DFT results

Compound & Symmetry & System & Theory & Result \\
\hline
In3GaAl2N6 & Cm & - & PET-MAD-S 1.6 (machine-learned potential) & longitudinal sound velocity vl (polycrystalline) 6.873 km s⁻¹; isotropic aggregate VS 3.771 km s⁻¹; Debye characteristic temperature from elastic data 533.1 K \\
Mn3Al2Ge & Cmmm & - & GGA-PBEsol & min. optical phonon freq. at Γ (imag. as negative) 172.9 1/cm \\
monoclinic Co7V3 & #12 & +1% biaxial strain in the (100) plane & r²SCAN & longest V–X distance (X = first-shell neighbor) 2.738 Å; out-of-plane strain normal to (100) -0.746 % \\
Lu4Sb2BiAs & R-3m & R-3m order with 40% unlike pairs & r²SCAN & lattice parameter a 4.228 Å; lattice constant c 41.92 Å; theoretical density 9.421 g/cm3; average nearest-neighbour interatomic distance 2.973 Å \\